Ba<sub>6</sub>Au<sub>3</sub>SbAs<sub>2</sub> (Immm, #71) by optB88-vdW (remark: doubtful) => m<sub>e</sub>* 0.13 m₀
rutile-like cobalt dicyanamide, aluminum-for-cobalt substitution, 1 in 4 by PBEsol => total magnetization of the cell 2 Bohr magnetons, maximum atom-resolved spin moment 0.796 Bohr magnetons
Y5Bi4Te (I4/m) by r²SCAN => lattice parameter along the a axis 9.952 Å, length of lattice vector c 6.291 Å, mass density 7.506 g cm⁻³, average distance from each atom to its closest neighbor 3.130 Å, smallest interatomic separation 3.127 Å
Ti<sub>3</sub>RuPd<sub>4</sub> (P4/mmm, #123), (110) slab, 4.5 Å film by PBEsol => surface formation energy 1.88 J m-2
ordered ScP<sub>0.5</sub>As<sub>0.5</sub> (R-3m, #166), nitrogen-for-phosphorus substitution, 1 in 13 by HSE06 => electronic DOS in a window of about ±0.4 eV centered on the Fermi energy 0.094 states/eV per atom
WPt2, (010) film, about 8 Å thick by HSE06 => work function Φ 5.07 eV
Y<sub>4</sub>CTe<sub>2</sub> (C2/m, #12), (001) slab, 21.8 Å film by LDA => work function Φ 3.14 eV
Sc<sub>3</sub>Bi<sub>2</sub>Te (C2/c, #15) by PBEsol => electronic DOS in a window of about ±0.4 eV centered on the Fermi energy 0.483 states/eV per atom